Crystal  System  Theory  Remark  Nuclear quadrupole coupling constant C_Q of ¹⁷O [MHz]  η (EFG)
melt-quenched amorphous InGaZnO$_{4}$ (quench rate 270 K/ps)  O atom (bonded to 1 In, 1 Ga and 2 Zn at 1.86 to 2.22 Å), pristine, quenched model 6  DFT (r2SCAN)  such values missed their lab check; a learned potential made the glass  3.94  0.51